DFT results

ordered W0.5Mo0.5SeTe (space group No. 156), -0.75% [11-20] uniaxial strain | RPBE | calculated band gap: 0.57 eV